Computed values

When AlCo2Gd6 (space group Immm) is calculated with r²SCAN, the elastic constant C11 is 89.8 GPa, the elastic constant C12 is 33.2 GPa, the elastic constant C13 is 34.3 GPa, the elastic constant C22 is 81.6 GPa, the elastic constant C23 is 33.7 GPa and the elastic constant C33 is 61.7 GPa.
We ran r²SCAN+U on H3NiO7SY (space group Pnma) and found that its maximum integrated spin magnetization within an atomic sphere is 1.71 μ_B, its average spin splitting within 1 eV below the valence band maximum is 0.008 eV, its average spin splitting within 1 eV above the conduction band minimum is 0.005 eV and its energy difference E_non-AM − EAM between the most stable non-altermagnetic and altermagnetic orders is 0.0 meV per magnetic atom.
We ran r²SCAN+rVV10 on BiOS (space group I4/mmm) and found that its electron effective mass is 0.34 m_e.
We ran r²SCAN on AgSnZr (space group Pnma) and found that its formation energy is -0.31 eV per atom.
We ran r²SCAN on Fe2GaTa (space group Fm-3m) and found that its unscreened plasma frequency is 2.88 eV, its rms electron group velocity at EF is 3.27 ×10⁵ m/s and its λ × ρ0 is 20.8 ×10⁻¹⁶ Ω m².
When CaScAl4 (space group F-43m) is calculated with r²SCAN, the unscreened plasma frequency is 4.49 eV, the rms electron group velocity at EF is 5.24 ×10⁵ m/s and the λ × ρ0 is 13.8 ×10⁻¹⁶ Ω m².
We ran r²SCAN+U on CsO6PuRu (space group Imma) and found that its magnitude of the spin contribution to the plutonium magnetic moment in the presence of SOC is 1.99 μ_B, its magnitude of the spin contribution to the ruthenium magnetic moment in the presence of SOC is 1.17 μ_B and its total ms (with SOC) is 1.89 μB per formula unit.
When Mo2Ni3Si (space group P6_3/mmc) is calculated with r²SCAN, the average volume per atom is 12.0 Å³ per atom.